When substitutional S on the Si site at the 30° Shockley partial dislocation in Si in Fd-3m (Burgers vector 1/6⟨112⟩, line along ⟨110⟩, glide plane (111), core structure: glide set, with its core atoms paired along the line, one defect per 15.4 Å of line) is calculated with r2SCAN, the distance from S to its nearest atom (in the bulk, charge +1) is 2.44 Å, the Löwdin charge of S (in the bulk, charge +1) is -0.08 e and the Hirshfeld moment of S (in the bulk, charge +1) is 0.06 μB.